First-principles data

According to HSE, Fe2Se3 (R-3) (spins ferromagnetic) has a maximum site-projected spin moment of 2.924 μ_B. At the GGA-PBEsol level, tetragonal Li₃MgAl₄ (#115) shows an electronic DOS in a window of about ±0.2 eV centered on the Fermi energy of 0.382 states/eV per atom. According to HSE, orthorhombic Tl₂AgSb (#38) (under an applied pressure of 1 GPa) has a calculated band-gap energy of 0.0 eV. According to TPSS, tetragonal CaRhAs (#131) has a V/N of 25 Å³/atom. At the OFR2 level, orthorhombic Fe₂PtNiSi₄ (#38) (remark: doubtful: it includes the strain energy of another functional's geometry) shows a heat of formation of -0.4 eV/atom. According to vdW-DF-cx, hexagonal Cu₃Al (#194) has an electronic DOS in a window of about ±0.2 eV centered on the Fermi energy of 0.310 states/eV per atom. According to LDA, monoclinic AuCrS₂ (#13) (remark: not the ground state; doubtful: it includes the strain energy of another functional's geometry) has a heat of formation of -0.4 eV/atom. At the LAK level, trigonal Sc₆AsN₅ (#157) shows a calculated band-gap energy of 2.3 eV. According to r²SCAN, HgZnSSe (P2/m) has a V/N of 20 Å³/atom. According to AM05, rhombohedral Ta₂Mo₅ (#166) has an electronic DOS in a window of about ±0.2 eV centered on the Fermi energy of 0.464 states/eV per atom. At the r²SCAN level, cubic PtZn₇ (#225) (biaxial ε∥ = +1%, (110) plane) shows an electronic DOS in a window of about ±0.2 eV centered on the Fermi energy of 0.222 states/eV per atom. According to HSE06+D3, C10H10Cl2ZnN6O2 (P-1) has a calculated min. direct gap of 3.851 eV. At the HSE level, CoCN2 (P63/mmc) shows an electronic DOS in a window of about ±0.2 eV centered on the Fermi energy of 0.256 states/eV per atom, a Voigt–Reuss–Hill shear modulus of 77.80 GPa, a Hill Young's modulus EH of 203.5 GPa, an elastic stiffness constant C11 of 241.7 GPa, an elastic stiffness constant C12 of 80.22 GPa and an elastic stiffness constant C13 of 123.5 GPa. At the vdW-DF-C09 level, antiperovskite Co₃CuN shows a compression modulus of 226 GPa. According to HSE, trigonal Li₂CdSTe (#156) (biaxial ε∥ = +1.5%, (0001) plane) has a calculated band-gap energy of 2.4 eV. According to r²SCAN, rhombohedral InGa₃As₃P (#160) has a heat of formation of -0.4 eV/atom. According to HSE, tetragonal PbB₂Te₄ (#97) has a V/N of 27 Å³/atom. At the GGA-PBEsol level, Nb2GaC (R-3m) shows a compression modulus of 181 GPa. At the r2SCAN+D3(BJ) level, monoclinic C₈H₁₈N₂Te₄ (#12) (remark: without LO-TO splitting) shows a maximum zone-center phonon frequency (no LO-TO splitting) of 3107 cm^-1. According to SevenNet-0 (machine-learned potential), tetragonal Pb₂HfNbO₆ (#107) has a ΔE (vs. P4/mmm phase) of 4.39 meV/atom. According to SCAN+rVV10, orthorhombic MgScInAl (#47) has a heat of formation of -0.4 eV/atom. At the rVV10 level, orthorhombic C₄H₁₂Pb (#62) shows a V/N of 10 Å³/atom. At the HSE level, Mg2MoInO6 (R3) (+1% biaxial strain in the (0001) plane) shows a V/N of 11 Å³/atom. According to DD-r2SCANH, monoclinic CsHTe (#11) (under an applied pressure of 1 GPa) has a calculated min. direct gap of 3.033 eV.